crystal & method & result \\
\hline
SiF2 + H3Ge–OSiH3 insertion reaction & CCSD(T) (PySCF, jul-cc-pV(D+d)Z) & binding energy of the pre-reaction complex 50.95 kJ/mol; insertion barrier ΔE‡ -0.71 kJ/mol; ΔrE -211.91 kJ/mol \\
C-on-Si substitution with 7 Ti and 2 Si neighbours in the film of the a-Ti0.50Si0.50-on-Si contact (site 11, sample 7) & DFT (r2SCAN) & extra volume due to the impurity atom -1.07 Å3; residual ΔE after dopant removal 0.0073 eV; magnitude of the residual volume change after removing the dopant 2.7 Å3 \\